We ran PBEsol ΔSCF on r2SCAN+rVV10 geometries on a surface Ga atom (bonded to 4 O, and to O of the adsorbate; 2.7 Å below the adsorbate-free surface's top heavy atom) beside the adsorbed product of the step O-MoO2Cl* + H2O → O-MoO2(OH)* + HCl (earlier: MoO2Cl2 binds at O-H and loses Cl as HCl) on amorphous InGaZnO4 with 6.9 OH per nm² (coverage 0.86 per nm²) (remark: its lab check passed, but had no case like this; one small patch, and a learned potential made the glass; the surface is metastable, as it has a lower form; its calibration, in a metal, may not carry over; the product may have lower forms) and found that its gallium 2p3/2 ionisation energy referred to the adsorbate-free surface's vacuum level after calibration against a single measured line is 1121.89 eV.
When the reaction O-H* + CoCp2 → O-Co(C5H5)* + CpH (CoCp2 = bis(cyclopentadienyl)cobalt) at a full inhibitor layer of bis(dimethylamino)dimethylsilane (bound by SiMe2(NMe2)2 + H* → SiC4H12N* + C2H7N; 2.1 per nm²), less one molecule per cell, on amorphous SiO2 with 4.1 OH/nm² (1.45 nm² cell, gas at 10 Pa) is calculated with transition-state theory on HSE06-D3(BJ)//r2SCAN+rVV10 (remark: not checked against measurements; one patch of a glass that a learned potential made; the reference layer relaxed to a lower form; the slab has a lower form; with estimated vibrations), the E_a for desorption of the gaseous product (Arrhenius, 250 °C) is 0.66 eV and the log10 of the desorption rate constant of the gaseous product in s⁻¹ at 250 °C is 12.3.